Calculated properties

At the MACE-MPA-0 (machine-learned potential) level, Pb4Sn3Se7 (R3m) shows a bulk modulus K of 45 GPa.